According to r²SCAN, Ga2Ni4YCa2 in No. 12 has a mean Bader charge on calcium atoms of 1.29 e, a mean Bader charge on yttrium atoms of 1.66 e, a mean Bader charge on nickel atoms of -0.87 e and a mean Bader charge on gallium atoms of -0.37 e.